Calculated properties

Within r2SCAN meta-GGA, bismuth incorporated on the germanium sublattice (Bi(Ge)) in monoclinic Ga₂Ge₂O₇ in #14 (1/8 substitution) is found to have a computed widest gap near the Fermi level of 1.661 eV and a computed gap between filled and empty levels of 0.648 eV.